Compound, Symmetry, Case, Theory, Remark, ²⁷Al isotropic hyperfine coupling constant [MHz], ²⁷Al dipolar hyperfine coupling b (A∥ = a_iso + 2b) [MHz]
wurtzite AlN, -, "Y incorporated on the Al sublattice neighboring O incorporated on the N sublattice, charge 0, spin 1/2, about C1 symmetry, nucleus: Al with 4 N at 1.85 to 1.90 Å, 5.37 Å from the atom with the most spin", DD-PBE0 on HSE06 geometries, this charge is never the stable one; the isotropic part lacks core polarization, 14.2, 0.74
α-Al2O3, "R-3c, rhombohedral", "N incorporated on the O sublattice neighboring Hf incorporated on the Al sublattice, charge -1, spin 1/2, about C1 symmetry, nucleus: Al with 6 O at 1.85 to 2.00 Å, 3.46 Å from the atom with the most spin", r2SCAN on HSE06 geometries, the isotropic part lacks core polarization, 18.3, 1.28